Computed values

ordered Si1.5Ge0.5As2O (P1) | DFT-HSE06 (remark: doubtful: it includes the strain energy of another functional's geometry) | energy of mixing ΔE_mix (reference states: Si2As2O and Ge2As2O, both in space group Cmc21): -2.801 meV/atom